Computed values

Compound; Space group; System; Method; Donor ionization energy ΔE_D from the conduction band edge [eV]; Ionisation energy of the defect's deepest level with respect to the closer band edge [eV]
SnSi2O6; C2/c; Ag_{i} defect; r²SCAN, against HSE06's band edges; 0.92; 1.00